First-principles data

[transition-state theory on ωB97M-V//r2SCAN+rVV10 with a CCSD(T) cluster correction] otherwise Cl-covered Si(001)-2×1, reaction C2H2(g) → C2H2* (addition to dangling bonds; one C atom bonds to each site) at the two atoms of one dimer (bare Ge and bare Ge), 2.36 nm² cell (remark: r2SCAN+rVV10 missed its lab check on barriers): log10 of the rate of crossing the barrier in s⁻¹ (from the gas at 1 Torr, per free site, 400 °C) = 4.7, log10 of the rate of crossing the barrier in s⁻¹ (from the gas at 1 Torr, per free site, 600 °C) = 4.3, log10 of the rate of crossing the barrier in s⁻¹ (from the gas at 1 Torr, per free site, 800 °C) = 4.0, log10 of the rate of crossing the barrier in s⁻¹ (from the gas at 1 Torr, per free site, 1000 °C) = 3.9, log10 of the rate constant of crossing the barrier in s⁻¹ (from the adsorbed state, 400 °C) = 9.6, log10 of the rate constant of crossing the barrier in s⁻¹ (from the adsorbed state, 600 °C) = 10.2
[transition-state theory on ωB97M-V//r2SCAN+rVV10 with a CCSD(T) cluster correction] H-passivated Si(001)-(2×1) with one C atom immediately below the reaction site, reaction PH3(g) + H* → PH2* + H2(g) (exchange with a surface group; the two bonds swap partners) at a surface Si atom, in-plane supercell area 2.36 nm² (remark: not checked against measurements): log10 of the rate of crossing the barrier in s⁻¹ (from the gas at 1 Torr, per free site, 400 °C) = -13.3, log10 of the rate of crossing the barrier in s⁻¹ (from the gas at 1 Torr, per free site, 600 °C) = -9.5, log10 of the rate of crossing the barrier in s⁻¹ (from the gas at 1 Torr, per free site, 800 °C) = -7.1, log10 of the rate of crossing the barrier in s⁻¹ (from the gas at 1 Torr, per free site, 1000 °C) = -5.4, log10 of the rate constant of crossing the barrier in s⁻¹ (from the adsorbed state, 400 °C) = -5.7